{"compound": "low quartz (SiO2)", "system": "F at the O position complexed with an interstitial H atom (F_O–H_i), charge 0, C1 symmetry, local vibrational mode: the 2nd highest of 4, a bend or wag of H across its bond to Si, in a phonon gap", "method": "RPBE at r2SCAN's lattice", "remark": "its lab check passed, but had no case like this", "ν_harm [cm^-1]": 932}
{"compound": "bare silicon (001) surface with a 2×1 reconstruction", "system": "band of the umbrella of SnH3 bonded to Si (one mode per cell) at the reacting site after the step SnH4(g) → SnH3* + H* (at the two atoms of one dimer (bare Si and bare Si)), simulation cell of 2.4 nm²", "method": "DFT-PBEsol", "remark": "the product may have lower forms", "ν̃_harm [cm^-1]": 616}
{"compound": "diamond-cubic Ge", "space_group": "Fd-3m", "system": "B on Ge's site, at the measured lattice, charge -1, Td symmetry, local vibrational mode: the only one, 3-fold degenerate", "method": "RPBE", "ω_harm (64-site cell, 1 k-point) [cm^-1]": 558}
{"compound": "gaseous RuCl2⁻", "system": "quartet, anion of: ruthenium dichloride", "method": "ωB97X-D3(BJ)", "harmonic wave number ν̃ of vibration 1 of 4 in order of increasing energy [cm^-1]": 79, "harmonic wave number ν̃ of vibration 2 of 4 in order of increasing energy [cm^-1]": 80, "harmonic wave number ν̃ of vibration 3 of 4 in order of increasing energy [cm^-1]": 287, "harmonic wave number ν̃ of vibration 4 of 4 in order of increasing energy [cm^-1]": 346}